Within DFT-r2SCAN, V<sub>2</sub>MnCoBi<sub>2</sub> in R3m is found to have a frequency of the lowest Γ-point optical mode (negative values denote imaginary frequencies) of 88.70 cm⁻¹.

Within DFT-PBEsol, 4H-silicon carbide in P6<sub>3</sub>mc (under biaxial strain of +1% in the (0001) plane, other dimensions fixed) is found to have a frequency of the lowest Γ-point optical mode (negative values denote imaginary frequencies) of 188.8 cm⁻¹ and an average high-frequency dielectric constant of 7.259. Experimentally, unstrained SiC (4H, P63mc) has an electronic permittivity of 6.78 (along c).

In<sub>4</sub>GaNAs<sub>4</sub> in I4mm was studied in SevenNet-l3i5 (machine-learned potential), where its frequency of the lowest Γ-point optical mode (negative values denote imaginary frequencies) equals -212.5 cm⁻¹.

MgO (magnesium oxide) (+3% strain along [111], no Poisson relaxation) was studied in DFT-PBEsol, where its frequency of the lowest Γ-point optical mode (negative values denote imaginary frequencies) equals 364.3 cm⁻¹, its average high-frequency dielectric constant equals 3.207, its directionally averaged long-wavelength refractive index equals 1.791 and its optical birefringence (extraordinary minus ordinary) equals 0.014. In experiments on unstrained MgO (Fm-3m), the electronic permittivity is 3 (square of refractive index). In experiments on unstrained MgO (fcc, Fm-3m), the refractive index is 1.736 (at 589 nm).